gaseous Zr(OMe)4(CO), name: carbonyltetramethoxozirconium by ωB97M-V//ωB97X-D3(BJ) (remark: not checked against measurements) -> vertical ionization energy 9.56 eV, adiabatic ionization energy 8.60 eV, adiabatic electron affinity 0.34 eV, anion vertical detachment energy 1.66 eV
gaseous SiEt(OMe), name: ethyl(methoxo)silicon by r2SCAN-D4//ωB97X-D3(BJ) (remark: not checked against measurements) -> vertical ionization energy 7.90 eV, adiabatic ionization energy 7.48 eV, adiabatic electron affinity 0.39 eV, anion vertical detachment energy 0.55 eV
gaseous MoF4(OH), name: tetrafluoro(hydroxo)molybdenum by PBE0-D3(BJ)//ωB97X-D3(BJ) (remark: not checked against measurements) -> vertical ionization energy 10.09 eV, vertical electron affinity 2.20 eV, adiabatic electron affinity 2.83 eV, anion vertical detachment energy 3.45 eV
gaseous GaClI, name: chloroiodogallium by ωB97M-V//ωB97X-D3(BJ) (remark: not checked against measurements) -> vertical ionization energy 8.70 eV, adiabatic ionization energy 7.74 eV, adiabatic electron affinity 3.17 eV
gaseous CoCp(N2), name: (cyclopentadienyl)(dinitrogen)cobalt by r2SCAN-D4//ωB97X-D3(BJ) -> vertical ionization energy 7.21 eV
gaseous PdH2, name: palladium dihydride by PBE0-D3(BJ)//ωB97X-D3(BJ) (remark: not checked against measurements; a species has a lower, rearranged form) -> vertical ionization energy 9.25 eV, adiabatic ionization energy (the cation is rearranged) 6.77 eV, vertical electron affinity 2.05 eV, adiabatic electron affinity 2.14 eV
gaseous CH3OO, name: methylperoxyl radical by CCSD(T)//ωB97X-D3(BJ) (remark: not checked against measurements) -> vertical ionization energy 10.60 eV, vertical electron affinity 0.57 eV, anion vertical detachment energy 1.43 eV
gaseous Ir(OMe)2, name: dimethoxoiridium by PBE0-D3(BJ)//ωB97X-D3(BJ) (remark: not checked against measurements; a ground state's spin is unsure) -> vertical ionization energy 8.00 eV, adiabatic ionization energy 7.36 eV, vertical electron affinity 1.10 eV, adiabatic electron affinity 1.66 eV
gaseous SnCl2(NEt2), name: dichloro(diethylamido)tin by r2SCAN-D4//ωB97X-D3(BJ) (remark: not checked against measurements) -> vertical ionization energy 8.46 eV, adiabatic ionization energy (the cation is in loosely held pieces) 6.26 eV, vertical electron affinity 2.29 eV, adiabatic electron affinity 2.85 eV, anion vertical detachment energy 3.40 eV
gaseous AlH2Me, name: dihydrido(methyl)aluminium by PBE0-D3(BJ)//ωB97X-D3(BJ) -> vertical ionization energy 10.34 eV, adiabatic ionization energy 9.44 eV
gaseous MoS2, name: molybdenum disulfide by CCSD(T)//ωB97X-D3(BJ) (remark: not checked against measurements) -> vertical ionization energy 8.12 eV, vertical electron affinity 2.17 eV, adiabatic electron affinity 2.56 eV
gaseous NbBr, name: niobium monobromide by B2GP-PLYP-D3(BJ)//ωB97X-D3(BJ) (remark: not checked against measurements) -> vertical ionization energy 7.14 eV, adiabatic ionization energy 7.03 eV, vertical electron affinity 0.94 eV
gaseous Si(vinyl)F3, name: trifluoro(vinyl)silane by B2GP-PLYP-D3(BJ)//ωB97X-D3(BJ) (remark: not checked against measurements) -> vertical ionization energy 11.34 eV, adiabatic ionization energy 10.62 eV
gaseous Hf(O)H, name: hydridooxohafnium by CCSD(T)//ωB97X-D3(BJ) (remark: not checked against measurements) -> vertical ionization energy 7.35 eV, adiabatic ionization energy (the cation is rearranged) 7.42 eV, vertical electron affinity 1.62 eV, adiabatic electron affinity 1.69 eV, anion vertical detachment energy 1.71 eV
gaseous NFCl2, name: dichlorofluoroamine by r2SCAN-D4//ωB97X-D3(BJ) (remark: this method's mean absolute error is over its lab check's limit) -> vertical ionization energy 10.84 eV
gaseous InMe2(AsH3), name: (arsine)dimethylindium by PBE0-D3(BJ)//ωB97X-D3(BJ) (remark: not checked against measurements) -> vertical ionization energy 6.18 eV, adiabatic ionization energy 5.28 eV, vertical electron affinity 0.60 eV, adiabatic electron affinity 1.12 eV, anion vertical detachment energy 1.53 eV
gaseous InH2(SMe), name: dihydrido(methanethiolato)indium by ωB97M-V//ωB97X-D3(BJ) (remark: not checked against measurements) -> vertical ionization energy 8.96 eV, adiabatic ionization energy 8.47 eV, vertical electron affinity 0.09 eV, adiabatic electron affinity 0.72 eV, anion vertical detachment energy 1.52 eV
gaseous InF2Br, name: bromodifluoroindium by PBE0-D3(BJ)//ωB97X-D3(BJ) (remark: not checked against measurements) -> vertical ionization energy 11.62 eV, adiabatic ionization energy 10.98 eV, vertical electron affinity 1.38 eV, adiabatic electron affinity 2.45 eV, anion vertical detachment energy 3.46 eV
gaseous SnFBr2, name: dibromofluorotin by r2SCAN-D4//ωB97X-D3(BJ) (remark: not checked against measurements) -> vertical ionization energy 9.51 eV, adiabatic ionization energy 8.78 eV, vertical electron affinity 3.20 eV, adiabatic electron affinity 3.92 eV, anion vertical detachment energy 4.23 eV
gaseous RuMeCl, name: chloro(methyl)ruthenium by ωB97M-V//ωB97X-D3(BJ) (remark: not checked against measurements; a ground state's spin is unsure) -> vertical ionization energy 9.08 eV, adiabatic ionization energy 8.18 eV, vertical electron affinity 2.07 eV, adiabatic electron affinity 2.20 eV
gaseous MgMeCl, name: chloro(methyl)magnesium by ωB97M-V//ωB97X-D3(BJ) (remark: not checked against measurements) -> vertical ionization energy 10.03 eV, adiabatic ionization energy 9.29 eV, adiabatic electron affinity 0.39 eV, anion vertical detachment energy 0.97 eV
gaseous Mo(dmae)2, name: bis(2-dimethylaminoethoxo)molybdenum by B2GP-PLYP-D3(BJ)//ωB97X-D3(BJ) (remark: not checked against measurements; a ground state's spin is unsure) -> vertical ionization energy 5.28 eV, adiabatic ionization energy 4.62 eV
gaseous ZrO(OH)2, name: dihydroxooxozirconium by r2SCAN-D4//ωB97X-D3(BJ) (remark: not checked against measurements) -> vertical ionization energy 10.12 eV, adiabatic ionization energy 9.22 eV, vertical electron affinity 0.95 eV, adiabatic electron affinity 1.17 eV, anion vertical detachment energy 1.20 eV
gaseous Hf(NMe2)3(OH), name: tris(dimethylamido)(hydroxo)hafnium by B2GP-PLYP-D3(BJ)//ωB97X-D3(BJ) (remark: not checked against measurements) -> vertical ionization energy 7.79 eV, adiabatic ionization energy 7.04 eV